DFT results

r²SCAN-D4/SMD//B3LYP-D4 run on the aqueous cleavage of the Si-N bond of Si(OH)3-NHCH3 (a cluster model of SiCN) by F⁻, 3 further explicit waters, etchant at 1 mol/L, associative path (remark: this method missed its lab check; the change with temperature is unreliable; ωB97M-V's Si-N barriers are far below those from measured etch rates) finished: log10 of the Eyring rate per bond in s⁻¹ (80 °C, 1 mol/L of etchant) = 6.0
DLPNO-CCSD(T)/CBS//B3LYP-D4 plus ωB97M-V/SMD solvation run on aqueous cleavage of the Si-C bond of Si(OH)3-CH2NH2 (a cluster model of a low-k film, as made or after a plasma) by F⁻, 3 added explicit waters, c(etchant) = 1 mol/L, along the associative path (remark: this method missed its lab check; the change with temperature is unreliable) finished: log10 of the Eyring rate per bond in s⁻¹ (80 °C, 1 mol/L of etchant) = -5.5
LC-ωPBE-D3(BJ)/SMD//B3LYP-D4 run on the aqueous cleavage of the Si-C bond of SiF3-CH3 (a cluster model of a low-k organosilicate) by HF, 3 further explicit waters, etchant at 1 mol/L, associative path (remark: this method missed its lab check; the change with temperature is unreliable) finished: log10 of the Eyring rate per bond in s⁻¹ (80 °C, 1 mol/L of etchant) = -9.5
PBE0-D3(BJ)/SMD//B3LYP-D4 run on Hf–N bond scission in Hf(OH)3-NH2 (oxidized Hf nitride surface cluster) by aqueous HF in the presence of H3O⁺, 3 extra explicit H2O, [preassociated etchant] = 1 M, via initial coordination of the entering group to the metal (remark: this method missed its lab check; the change with temperature is unreliable; the metal has fewer neighbors than in many solids, so may react far more easily than its film; the metal may hold too few waters; ωB97M-V's barriers on metals are below measured ones) finished: log10 of the Eyring rate per bond in s⁻¹ (80 °C, 1 mol/L of preassociated etchant) = 5.5